DFT results

In the lab, HfTiO4 (orthorhombic, Pbcn) shows an optical gap of 3.42 eV (film, as deposited, indirect allowed transition, XPS Hf:Ti 0.48:0.52, optical absorption). We ran GGA-PBE on Zr substituting for Ti in HfTiO4 [P21/m] (1 in 4) and found that its calculated widest gap near the Fermi level is 3.443 eV and its calculated gap between filled and empty levels is 3.443 eV.
We ran PET-OMAD-S (machine-learned potential) on SrLi3 [Fm-3m] (remark: doubtful: the cell and its end members may not have kept one structure) and found that its energy of mixing from Sr and Li in the Im-3m structure is 66.78 meV/atom.
When a cubic CoGe(001) slab (4.6 Å thick film) is calculated with PET-OMat-S (machine-learned potential), the surface energy is 1.24 J/m2.
We ran GGA-PBE on a w-BN(11-20) slab [P6_3mc] (8.9 Å thick film) and found that its ionization energy is 6.63 eV.
When a nitrogen dopant on a carbon site (next to 6 Hf) in AlCHfNb [P-3m1] (substituted fraction x = 1/8) is calculated with r²SCAN, the lattice constant a is 3.175 Å, the lattice constant c is 14.11 Å, the mean distance from the doped site to its 6 nearest neighbours is 2.230 Å and the change in volume per atom is -0.808 %.
When an ordered W0.8Mo0.2(010) slab [Fmmm] (9.0 Å thick film) is calculated with GGA-PBE (remark: doubtful), the density of states within about 0.2 eV of the Fermi level is 0.814 states/eV per atom.
We ran PBE+D2 on a 2D sheet of SSeZr [R3m] (3L) (remark: doubtful) and found that its ionization energy is 6.23 eV.
When a neutral Te vacancy (site 2 of 4) in MgCd3Te4 [P3m1] (32-atom cell, from the pure elements) is calculated with rVV10 (remark: doubtful: it includes the strain energy of another functional's geometry), the defect formation energy is 2.40 eV.
We ran PW91 on a Ge2W(001) slab [I4/mmm] (12.3 Å thick film) and found that its work function is 4.51 eV.
We ran r²SCAN on BiGaO3 [R3c] and found that its calculated widest gap near the Fermi level is 3.601 eV and its calculated gap between filled and empty levels is 3.601 eV.
When the (010) surface of LiSbSe2 [Cm] (5.7 Å film) is calculated with HSE06@PBE, the calculated smallest direct gap is 1.279 eV.
As measured, undoped BiS2Tl (R-3m) has a band gap of 0.4 eV. We ran revPBE on a neutral sulfur-on-bismuth antisite defect in BiS2Tl [R-3m] (28-atom simulation cell) and found that its calculated widest gap near the Fermi level is 0.608 eV and its calculated gap between filled and empty levels is 0.000 eV.